DFT results

A film, in (001) orientation, of CaRhSn2 (about 15 Å thick, with Pb for the outermost Sn) was studied in DFT (PBEsol), where its DOS near EF (about ±0.2 eV) equals 0.508 states/eV per atom.